Calculated properties

Calculations on the (0001) surface of SrIr2O6 (P-31m) with DFT (r2SCAN) (remark: may be polar) yield a surface energy γ of 1.08 J m-2.